Computed values

With DFT-PBEsol, we obtain for NaO3I [P213] a density of 4.218 g/cm³, a mean NN distance of 1.949 Å, a lattice constant a of 6.779 Å and an average distance from I to its 3 nearest neighbors of 1.833 Å. Experiment gives NaO3I (Pnma) a density of 4.28 g/cm³. With DFT-PBEsol, we obtain for an isolated sheet of MoSeTe a mean NN distance of 2.575 Å, a vertical distance between the top and bottom atoms of 3.728 Å, a lattice constant a of 3.381 Å, a lattice parameter b of 17.51 Å and an average distance from Se to its 3 nearest neighbors of 2.523 Å. With DFT-PBEsol, we obtain for Al4GeO8 [C2/m] an aggregate shear-wave velocity VS of 5.021 km/s and a Debye temperature (elastic) of 772.7 K. With DFT-PBE, we obtain for Fe5Ni [Cmmm] a magnetization M of 2.3 Bohr magnetons per atom. With revPBE, we obtain for the (100) facet of BaScO2I [Cmcm] (6.0 Å slab) (remark: doubtful: it includes the strain energy of another functional's geometry) a surface energy σ of 0.8 J/m^2. With r2SCAN+D4, we obtain for the (11-20) facet of gallia (Ga2O3) [R-3] (10.2 Å slab) (remark: doubtful: the cell isn't fully relaxed) a surface energy σ of 1.6 J/m^2. With DFT-PBEsol, we obtain for C substituting for N (site 5 of 8) in Ge3Si3N8 [Cc] (1 in 16) a lattice constant a of 8.006 Å, a lattice parameter b of 13.87 Å, a c of 5.827 Å, an average bond length at the dopant site (3 nearest neighbors) of 1.855 Å and a change in average atomic volume of 1.067 %. Calculations on a sheet of H2ZnO2 [P-3m1] (4 layers) with PBE+D3(BJ) yield a cleavage energy of 0.6 J/m^2. Calculations on Va_{O}[0] in magnesia (MgO) [I4/mmm] (32-atom supercell at -1.2% equibiaxial strain parallel to (001), Mg-rich growth conditions) with DFT-PBE yield a formation energy E_f of 1.3 eV. Calculations on the (110) facet of B2 MgAg (13.9 Å slab) with EAM (force field) yield a surface energy σ of 0.5 J/m^2. With DFT-PBE, we obtain for the (100) facet of orthorhombic magnesium silicon nitride (5.3 Å slab) an IP of 4.8 eV. With HSE06@PBE, we obtain for an isolated sheet of BiSbSe2Te a CBM depth below vacuum of 4.5 eV. Calculations on a neutral Ge vacancy in GeSi3C3Sn [P3m1] (under -1.5% of biaxial strain in the (0001) plane (on the ordered crystal's own axes), 32-atom cell) with DFT-PBE (remark: doubtful) yield a mean density of states in a window of roughly ±0.4 eV centred on EF of 0.107 states/eV per atom. Calculations on an isolated sheet of Sn4S5Se3 [Pm] (1 layer thick) with PBE+D3(BJ) (remark: doubtful) yield a CBM depth below vacuum of 5.1 eV. Calculations on the (001) facet of ZrTi4N5 [Immm] (22.9 Å slab) with DFT-PBE yield a surface energy σ of 2.6 J/m^2. With DFT-PBEsol, we obtain for the (100) facet of HfSnO4 [Cmmm] (16.9 Å slab) a CBM depth below vacuum of 6.0 eV.